Computed values

hybrid DFT (HSE06) predicts that As2S2Te (R3m) has a theoretical smallest direct gap of 1.256 eV. MACE-MPA-0+D3(BJ) (machine-learned potential) predicts that InGa2TeSe2 (P3m1) (+1.2% biaxial strain in the (0001) plane) has a lowest ω_opt(Γ) (< 0 if imaginary) of 17.34 cm-1. MACE-MPA-0 (machine-learned potential) predicts that HfZr3P2 (I4mm) has a Voigt–Reuss–Hill shear modulus of 75.75 GPa, a Young's modulus (Voigt–Reuss–Hill average) of 198.8 GPa, an elastic modulus C11 of 227.6 GPa, an elastic modulus C12 of 155.3 GPa, an elastic modulus C13 of 124.4 GPa and an elastic modulus C33 of 338.4 GPa. DFT (PBEsol) predicts that LiZnP (F-43m) has a crystallographic density Dx of 3.756 g/cm³, a mean distance to the closest neighbouring atom of 2.457 Å, a unit cell dimension a of 5.674 Å and an average of the 8 shortest interatomic distances from the P site of 2.457 Å. When it is measured, a = 5.779 Å (MgAgAs type). MS-PBEl gives HfTiHg (P4/nmm) a DOS within ~0.2 eV of EF of 1.024 states/eV per atom. DFT (r2SCAN) gives PbZrO3 (P21/m) (at 12 GPa) a first-shell Zr bond distance (max.) of 2.260 Å and a (V − V0)/V0 of -8.688 %. DFT (r2SCAN) gives BaCaOSe (P6_3mc) an electron band mass of 0.35 m₀. DFT (r2SCAN) predicts that AgCu2PSe4 (I-42m) (remark: without LO-TO splitting) has a highest-frequency Γ mode without LO–TO splitting of 364 cm-1.